Simulation summary

Formula & Space group & Method & Density [g/cm³] & Energy above competing phases [meV/atom] & Cohesive energy [eV/atom] \\
\hline
tetragonal HfPO$_3$N & No. 76 & DFT (r2SCAN) & 7.73 & 152 & 6.30 \\